VASP (HSE06 single points, Freysoldt) predicts that HfO2 with an O vacancy on a threefold site next to Ti and Al (Δμ(O) = −1.6 eV) has a depth of the first electron of 2.33 eV, a correlation energy U of 1.29 eV and a binding energy of 1.71 eV.